Computed values

crystal & space group & case & functional & remark & result \\
\hline
gaseous GeCl3(NSi2H6) & - & name: trichloro(disilylamino)germane & G0W0@ωB97X-D3(BJ)//ωB97X-D3(BJ) & - & binding energy of occupied level 7, counted from the highest, with levels of like energy grouped 12.7 eV; binding energy of occupied level 8, counted from the highest, with levels of like energy grouped 13.0 eV; binding energy of occupied level 9, counted from the highest, with levels of like energy grouped 13.6 eV; binding energy of occupied level 10, counted from the highest, with levels of like energy grouped 13.7 eV; binding energy of occupied level 11, counted from the highest, with levels of like energy grouped 14.8 eV; binding energy of occupied level 12, counted from the highest, with levels of like energy grouped 15.0 eV \\
dehydroxylated α-quartz SiO$_2$(0001) with siloxane bridges & - & etch step (*O)2SiF2 + HF(g) + HF(g) → (*O)SiF3 + *OH + HF(g) (HF breaking the Si-O back bond, with a second HF as the proton's relay; once the site has reacted with 2 HF), 1.44 nm² cell & HSE06-D3(BJ)//r2SCAN+rVV10 with a CCSD(T) cluster correction & not checked against measurements; a better way to the gas may need less & energy required to desorb the volatile reaction product 0.30 eV \\
In-Zn-O in the amorphous phase (In:Zn at. ratio 1:5) & - & O atom (bonded to 2 In and 1 Zn; to 2 In and 2 Zn without the defect; 1.55 Å from the defect) at interstitial H (charge +1; as a hydroxyl; nearest metals Zn at 2.3 Å, Zn at 2.4 Å, Zn at 2.5 Å, Zn at 2.6 Å and Zn at 3.1 Å) & HSE06 on r2SCAN geometries & such values missed their lab check; a learned potential made the glass & C_Q(¹⁷O) 2.99 MHz \\
clean (110) surface of RuAl & - & N atom (bonded to 2 C and Zr, and to Al of the surface) of intact adsorbed ZrCp(NMe2)3, coverage 1.00 per nm² & PBEsol ΔSCF on r2SCAN+rVV10 geometries & not checked against measurements & core-level N 1s binding-energy shift (relative to N bonded to 2 C and Zr in gaseous ZrCp(NMe2)3, a mean over 3 such atoms, after adding the adsorbate-free surface's work function) 0.37 eV \\
initially bare GaAs(110), after adsorbing 26.6 O per nm² & - & reaction H2O(g) → O(surface) + H2(g), 1.35 nm² cell & (RPA+rSE)@PBEsol//r2SCAN+rVV10 & r2SCAN+rVV10 missed its lab check on metals; a rebuilt layer, which a real surface needn't reach & cumulative average reaction energy up to this coverage, starting from zero -0.28 eV \\
bare W(110) & - & C atom (in C8H24N4Ta; bonded to 3 H and N; one of 8 alike) of the adsorbed product of the step Ta(NMe2)5 → Ta(NMe2)4* + NMe2*, coverage 0.88 per nm² & r2SCAN ΔSCF on r2SCAN+rVV10 geometries & its lab check passed, but had no case like this; the product may have lower forms & C 1s binding energy (referenced to the Fermi level, calibrated to one measured line) 285.75 eV \\
HfZrO4 & Pc & vacancy of O next to interstitial H, on the O site with 2 Hf + 2 Zr neighbours at a mean 2.19 Å, net spin 0 μB at charge -1 and 1 μB at charge -2, in a metastable form at charge -2 & DFT-r2SCAN & one charge would lose its carrier to a band; this method missed its lab check & double acceptor level (−/2−) above E$_v$ 4.48 eV; double acceptor level (−/2−) below E$_c$ -0.01 eV \\
amorphous In-Ga oxide (In:Ga = 1:1) & - & O atom (bonded to 3 Ga at 1.85 to 2.05 Å), defect-free, quenched sample 7 & LAK on r2SCAN geometries & such values missed their lab check; a learned potential made the glass & C_Q(¹⁷O) 4.87 MHz \\
a-InGaZnO$_4$ surface at a coverage of 6.9 OH/nm² & - & band of the rock of CH3 bonded to Si (the higher in wavenumber of 2 such; 2 modes per cell) at the reacting site after the step O-H* + O-SiMe2(NMe2)* → (O)2SiMe2* + HNMe2 (earlier: SiMe2(NMe2)2 binds at O-H and loses NMe2 as HNMe2), 1.2 nm² cell & r2SCAN+rVV10 & one small patch, and a learned potential made the glass; the product may have lower forms & weight of the assigned motion in the band 79 % \\
Ga-Zn-O in the amorphous phase (Ga:Zn at. ratio 1:1) & - & O atom (of a hydroxyl; neighbours Zn at 1.96 Å (which has 4 O), Zn at 2.04 Å (4 O), Zn at 2.12 Å (4 O); H at 0.979 Å; 0.98 Å from the defect) at interstitial H (charge +1; as a hydroxyl; nearest metals Zn at 2.4 Å, Zn at 2.4 Å, Zn at 2.6 Å, Ga at 2.7 Å and Zn at 2.7 Å) & LAK with a full core hole on r2SCAN geometries & such values missed their lab check; a learned potential made the glass; includes a lasting rearrangement of the glass & O K-edge onset energy relative to that of the same atom in the defect-free cell 1.74 eV; O K-edge XAS spectral centroid relative to that of the same atom in the absence of the defect 1.20 eV \\
wurtzite GaN & - & S$_\text{N}$–V$_\text{Ga}$ center, charge +1, spin 3/2, about C3v symmetry, nucleus: Ga with 4 N at 1.93 to 1.94 Å, 1.94 Å from the atom with the most spin, mean of 3 alike & DFT-HSE06 & the ground state is unsure; the isotropic part lacks core polarization & gallium-69 contact hyperfine constant -32.6 MHz; b(⁶⁹Ga) (axial hf term, A∥ = a + 2b) 1.29 MHz \\
unpassivated Rh(111) surface & - & reaction WF6 → WF5* + F* (dissociative adsorption), 0.99 nm² cell & RPBE//r2SCAN+rVV10 & r2SCAN+rVV10 missed its lab check on barriers; its electronic state is in doubt; r2SCAN+rVV10's magnetism here may be an artefact; the saddle covers only part of the step; the saddle may be that of another motion & surface reaction barrier from the adsorbed reactant, E$_{act}$ 0.26 eV; saddle-point energy relative to the separated reactants 1.70 eV; reverse activation energy 0.06 eV; overall activation energy, largest rise from any state to a later one 1.70 eV \\
InSb:Zn (F-43m, N_Zn = 9.0×10²⁰ cm⁻³, 6.25% of In sites) & - & periodic array of neutral dopants, at the undoped r2SCAN+rVV10 lattice & DFT-r2SCAN & not checked against measurements & average linear lattice strain if the cell were allowed to relax -0.510 %; relative change in lattice parameter per unit dopant concentration -5.66 Å^3; calculated strain-only band gap change ΔE$_g$ on doping 0.093 eV \\
reaction HfCp2Cl2(g) + 0.7674 Si2H6(g) → HfSi(s) + 1.581 CpH(g) + 0.5349 SiCl2(g) + 1.047 C2H4(g) + 0.9302 HCl(g) & - & - & rev-vdW-DF2 & this method missed its lab check, putting depositions too far uphill & electronic energy of reaction 3.21 eV; Gibbs free energy of reaction at 200 °C and 1 bar partial pressure of each gas 1.60 eV; Gibbs free energy of reaction at 300 °C and 1 bar partial pressure of each gas 1.25 eV; Gibbs free energy of reaction at 400 °C and 1 bar partial pressure of each gas 0.91 eV \\
Ru$_2$Al$_3$ & I4/mmm & Be$_\text{Ru}$ & RPBE on r2SCAN geometries & not checked against measurements & solution energy of Be relative to bulk Be and bulk Ru 1.87 eV \\
Mo$_2$C & Pbcn & Nb$_\text{i}$ migration, axes a < c < b & DFT-r2SCAN & - & Bader charge of Nb in the lowest-energy configuration 1.35 e; magnetic moment of Nb in the lowest-energy state 0 μ_B; relaxation volume in the lowest-energy state 18.6 Å^3; minimum Nb-C distance in the ground state 2.12 Å \\